First-principles data

When Al_Ta in rocksalt TaC (1 in 16) is calculated with DFT (PBEsol), the DOS within ~0.4 eV of EF is 0.321 states/eV per atom.
We ran r²SCAN+D3(BJ) on VSn2Se6 in C2/m and found that its unit-cell parameter a is 19.77 Å, its lattice constant b is 3.705 Å, its c is 5.943 Å, its ρ is 5.816 g/cm^3, its mean nearest-neighbour (NN) spacing is 2.610 Å and its angle between the a and c axes of the conventional cell is 90.26 °.